Calculated properties

## Ca₃PbTe₄ (Pm-3m)
PBEsol results
remark: doubtful
alloy formation enthalpy from the Fm-3m parent compounds CaTe and PbTe: 14.77 meV atom⁻¹